Simulation summary

Within r²SCAN, Ti5B2Bi (I4/mcm, tetragonal) is found to have a N(EF) with SOC of 0.88 per eV per atom.
Within r2SCAN+rVV10, Y3ScSb4 (Cmmm) is found to have a N(EF) with SOC of 0.13 per eV per atom.